DFT results

Task: estimate the ωB97M-V/SMD//B3LYP-D4 result for the second transition state in the aqueous cleavage of the Ga-N bond of Ga(NH2)2(NH3)-NHGa(NH2)2(NH3) (a cluster model of GaN) by HF2⁻ (3 further explicit waters, etchant at 1 mol/L, a path on which the metal first binds the new group; at this point: Ga-N breaks).
Answer: Wiberg bond index of the Ga–N bond to the leaving group 0.12, q_IAO(central Ga) 1.22 e and intrinsic atomic orbital (IAO) charge of the departing nitrogen -0.99 e